First-principles data

According to optB88-vdW//r2SCAN+rVV10, tetrakis(dimethylamido)hafnium adsorbed on a full inhibitor layer of aniline (bound by aniline + OH* → C6H6N* + H2O; 4.2 per nm²), less one molecule per cell, on amorphous HfO2 surface bearing 6.7 OH groups per nm² (in-plane cell area 1.19 nm²) (remark: not checked against measurements; one patch of a glass that a learned potential made) has an adsorption energy for molecular (undissociated) adsorption, negative if favorable of -1.17 eV.

According to PBEsol on HSE06 geometries, the nitrogen-nitrogen pair (N_O–N_O) in corundum (Al2O3) (charge +1, spin 1/2, about C1 symmetry, nucleus: Al with 5 O at 1.85 to 1.97 Å and 1 N at 2.04 Å, 2.04 Å from the atom with the most spin) (remark: the isotropic part lacks core polarization) has a ²⁷Al isotropic hyperfine coupling constant of -7.05 MHz and a ²⁷Al anisotropic hyperfine constant b (A∥ = a + 2b) of 1.48 MHz.

At the RPBE//r2SCAN+rVV10 level, the reaction HBr(g) → HBr(surface, split or whole) on germanium (100) surface, initially bare with p(2×2) buckled dimers, after adsorption of 4.7 × 10¹⁴ HBr molecules/cm² (1.28 nm² slab cell) (remark: r2SCAN+rVV10 missed its lab check on metals; a rebuilt layer, which a real surface needn't reach) shows an avg. reaction energy, zero to current coverage of -0.97 eV and an average reaction energy from 3.1 per nm² to this coverage of -0.01 eV.

At the r2SCAN level, Pca2₁ HfO2 with Ga on 12.5% and Nb on 12.5% of the cation sites (at zero stress, one Hf24Ga4Nb4O64 SQS realization, spatially uniform switching, roles of polar and spacer layers exchanged) (remark: the same calculation in r2SCAN+rVV10 missed its lab check; real films switch at far lower fields) shows an Ec,int from the path's maximum slope, forward direction of 13.4 MV/cm and a backward-switching intrinsic Ec, from the steepest gradient of the energy–polarization path of 10.7 MV/cm.

At the PW6B95-D3(BJ)//ωB97X-D3(BJ) level, the gas-phase insertion Co(tmeda)Cl2 + SiH2 → Co(SiH2Cl)(tmeda)Cl (tmeda: tetramethylethylenediamine) (remark: the same calculation in ωB97M-V missed its lab check on transition metals' reaction enthalpies) shows an enthalpy of reaction at 298 K of -194.3 kJ mol⁻¹.

According to HSE06 on r2SCAN geometries, an O atom (bonded to 2 In and 2 Zn; to 1 In, 1 Ga and 2 Zn without the defect; 3.17 Å from the defect) at an O vacancy holding one H (charge -1; as H on metal; the missing O was bonded to 2 In and 1 Zn; nearest metals In at 1.6 Å, In at 1.8 Å, Zn at 2.2 Å, Zn at 2.6 Å and In at 3.4 Å) in a-InGaZnO4 at a low density of 5.24 g/cm³ (remark: such values missed their lab check; a learned potential made the glass; metals trap two of the electrons, and in HSE06 such forms are almost never as stable as charge +1) has a ¹⁷O NMR quadrupolar coupling parameter C_Q of 2.46 MHz.

According to r2SCAN+rVV10, the reaction HfCp2Me2 → Hf(C5H5)2Me* + Me* (with further changes of bonds; HfCp2Me2 = bis(cyclopentadienyl)dimethylhafnium) on bare C54-phase TiSi2(001) (in-plane cell area 1.57 nm²) (remark: not checked against measurements; other bonds change too; the slab has a lower form) has a reaction energy from the separated reactants to the adsorbed products of -1.21 eV.

At the r2SCAN+rVV10 level, HNMe2 adsorbed on bare TiN(111), ending in Ti (adsorbed without dissociation, 1.08/nm²) (remark: the slab's magnetism is unchecked; the slab's magnetism is probably much exaggerated; at best metastable, as a reacted form is lower in r2SCAN+rVV10) shows a distortion energy of the surface on adsorption of 0.06 eV, an adsorbate deformation energy of 0.03 eV, an interaction energy between the deformed adsorbate and the deformed surface of -1.40 eV and a nonlocal vdW term of the adsorption energy of -0.30 eV.

At the scalar-relativistic MP2 level, the He–Ne pair (neutral atoms, isolated) (lowest electronic state found, relative to the separated-atom limit) (remark: the same calculation in r2SCAN missed its lab check on noble gases' repulsion below 80 eV) shows an interaction potential at an internuclear distance of 0.05 Å of 4238.3 eV, an interaction potential at an internuclear distance of 0.07 Å of 2733.3 eV, an interaction potential at an internuclear distance of 0.1 Å of 1661.8 eV, an interaction potential at an internuclear distance of 0.125 Å of 1185.9 eV, an interaction potential at an internuclear distance of 0.15 Å of 880.6 eV and an interaction potential at an internuclear distance of 0.2 Å of 521.4 eV.

According to r2SCAN+rVV10, the added Mo atom (originally bonded to 4 Mo) carrying 2 CO on Mo(110) with one atom added on the surface (1.75 nm² slab cell) (remark: a state may be metastable) has an atomic charge of Mo from Bader analysis of 0.74 e, a total Bader charge of the ligands of -2.54 e, an outward displacement of the Mo atom of 0.19 Å, a shortest Mo-surface bond distance, d_min of 2.33 Å and a number of unbroken bonds between the Mo atom and the surface of 4.

According to PBE0-D3(BJ)/SMD//B3LYP-D4, the aqueous cleavage of the Si-H bond of Si(SiH3)(CH3)(OH)-H (a cluster model of silicon with carbon) by water (3 further explicit waters, in pure water, associative path) (remark: this method missed its lab check) has a free energy of the pre-reaction complex with respect to the isolated reactants at 25 °C of 8.9 kJ mol⁻¹, a free energy of the adduct intermediate relative to the isolated reactants at 25 °C of 106.7 kJ mol⁻¹, a relative Gibbs free energy of transition state 2 at 25 °C (Si–H bond cleavage plus 2 H transfers, separated reactants = 0) of 108.4 kJ mol⁻¹ and a G(product complex) − G(separated reactants) at 25 °C of -65.2 kJ mol⁻¹.

According to r2SCAN+rVV10 with HSE06 band edges, chlorine incorporated on the selenium sublattice in 2H-MoSe2 (remark: not converged with the cell's size; such peaks were too low in GaN; this method missed its lab check on levels) has a peak emission energy Eem for hole capture at charge 0 (if radiative) of 0.94 eV.